Q: What does r2SCAN+SOC give for MoPt in Pmma (remark: not checked against measurements)?
A: The ballistic conductance per unit area across the (111) plane is 0.823 ×10¹⁵ S/m² and the orientation-averaged ballistic conductance per unit area is 0.731 ×10¹⁵ S/m².

Q: What does r2SCAN+rVV10 give for CoCp2 adsorbed on a free monolayer of h-BN (molecularly adsorbed at 0.74 per nm²) (remark: not checked against measurements)?
A: The adsorption energy (negative if bound) is -0.45 eV.

Q: What does HSE06 on r2SCAN+rVV10 geometries give for wurtzite AlN with 8.33% Sc on the cation sublattice ((0001) film, in-plane biaxial strain -3%, a single quasi-random Al₄₄Sc₄N₄₈ configuration, best (lowest) unconstrained path found for reversing P in 48 f.u.) (remark: not checked against measurements)?
A: The polarization reversal barrier is 86.5 meV per formula unit.

Task: estimate the DFT-r2SCAN result for an N vacancy near the interface of Si3N4 on Si(001) (1.6 Å into the amorphous Si3N4 from interface 2, at a site bonded to 3 Si) (remark: one site in one model; one charge is only metastable; the glass itself may hold the carrier; the same calculation in HSE06 missed its lab check).
Answer: ε(+1/0) − E_VBM, Si 1.75 eV

Task: estimate the a collision-limit estimate on PBE0-D3(BJ) result for the gas-phase reaction AlH3(NH2Me) → AlH3 + MeNH2 (remark: not checked against measurements).
Answer: log10 of the upper limit to the high-pressure-limit rate constant (s⁻¹) at 200 °C 2.8, log10 of the upper limit to the high-pressure-limit rate constant (s⁻¹) at 300 °C 5.3 and log10 of the upper limit to the high-pressure-limit rate constant (s⁻¹) at 400 °C 7.0

Task: estimate the ωB97M-V without VV10//ωB97X-D3(BJ) result for gaseous RhH(PF3)3 (name: hydridotris(trifluorophosphine)rhodium).
Answer: μ 0.17 D

Q: What does ωB97M-V//ωB97X-D3(BJ) give for gaseous Ir(py) (name: (pyridine)iridium) (remark: not checked against measurements; a ground state's spin is unsure)?
A: The adiabatic electron affinity (anion is a weakly bound complex of fragments) is 0.51 eV.

Q: What does r2SCAN+rVV10 give for a freestanding HfO₂ membrane with (001) faces and 8 cation layers, derived from the polar oIII polymorph (Pca2_1) (26 Å² surface cell, each face with 2 O replaced at 2 F per O, polar along [001], faces identified by polarization as cut) (remark: not checked against measurements; the film left that phase as it relaxed, and what it became depends on the search)?
A: The avg. bond length (cation layer no. 1 from the +P surface) is 2.076 Å, the avg. bond length (cation layer no. 2 from the +P surface) is 2.111 Å, the avg. bond length (cation layer no. 3 from the +P surface) is 2.110 Å, the avg. bond length (cation layer no. 4 from the +P surface) is 2.109 Å, the avg. bond length (cation layer no. 5 from the +P surface) is 2.109 Å and the avg. bond length (cation layer no. 6 from the +P surface) is 2.110 Å.